{"formula": "β-Si3N4 (0001) facet functionalized with NH2 at 6.0/nm² and NH at 6.0/nm²", "case": "F atom (bonded to Ti; accepting an H bond from N; one of 2 alike) of intact adsorbed TiF4, coverage 0.67 per nm²", "xc": "HSE06 ΔSCF on r2SCAN+rVV10 geometries", "remark": "its lab check passed, but had no case like this", "BE(F 1s) relative to E_vac of the surface prior to adsorption (single-line experimental calibration) [eV]": 689.26}
{"formula": "low-density amorphous structure of InGaZnO4 at 5.53 grams per cubic centimetre", "case": "nearest metal to an H on metal at an O vacancy holding one H (charge -1; with two electrons trapped on metals)", "xc": "LAK ΔSCF on r2SCAN geometries", "remark": "not checked against measurements; a learned potential made the glass; without the cell's charged background, about 0.2 eV higher per unit of positive charge; some sites may ionize in a larger cell; some sites aren't minima in HSE06; some sites include a lasting rearrangement of the glass; most sites are probably less stable than at charge +1", "Ga 2p ⟨ΔEb⟩ over 14 Ga sites (zero at the mean Ga binding energy of the film without defects) [eV]": -0.02, "Ga 2p XPS binding-energy shift from the element's average in the defect-free film (lowest of 14 sites occupied by Ga) [eV]": -0.47, "ΔBE(Ga 2p) relative to the Ga mean in the defect-free film (max of 14 Ga sites) [eV]": 0.84}
{"formula": "aqueous-phase scission of the silicon–oxygen bond in Si(OSiH3)F2-OSiH3 (a molecular model for SiO2) by the HF2⁻ ion", "case": "3 further explicit waters, etchant at 1 mol/L, associative path", "xc": "ωB97M-V/C-PCM//B3LYP-D4", "remark": "this method missed its lab check; the change with temperature is unreliable", "log10(k_Eyring/s⁻¹) per bond at 80 °C with 1 mol/L etchant": 5.9}
{"formula": "MoSi2", "sg": "I4/mmm", "case": "free-standing 0.63 nm diameter [001] nanowire, 18 atoms per repeat, as Mo6Si12", "xc": "r²SCAN", "remark": "not checked against measurements", "E − E_bulk per atom at 0 K [eV atom⁻¹]": 1.242, "excess energy normalized by the nominal surface area at 0 K [J m-2]": 2.33}